First-principles data

Formula & System & Method & Remark & E − E$_V$ of amorphous Si$_3$N$_4$ for the vertical +2 → +3 transition [eV] & ΔQ (+3/+2) [amu^½ Å] \\
\hline
N vacancy in the vicinity of the a-Si$_3$N$_4$/a-Al$_2$O$_3$ interface & 5.2 Å into the amorphous Si3N4 from interface 2, at a site bonded to 3 Si & HSE06 & one site in one model; one charge is only metastable; the defect moves or rebonds away from this site; its rebonding leaves an atom further out short of a bond; not converged with the cell's size; this method missed its lab check; includes rebonding & -0.03 & 7.0 \\